First-principles data

At the DFT-r2SCAN level, BeGeN2 (space group Pna2_1) shows a powder d of 2.01 pm/V, a largest d with pump and harmonic polarised alike of 3.14 pm/V and a Miller ratio of 0.033 pm/V.
At the r2SCAN+U+rVV10 level, Mn3PdO8 (space group R-3m) (at 600 K) shows a median speed (heat carriers along the best direction) of 3.7 km/s and a median lifetime (heat carriers along the best direction) of 8.8 ps.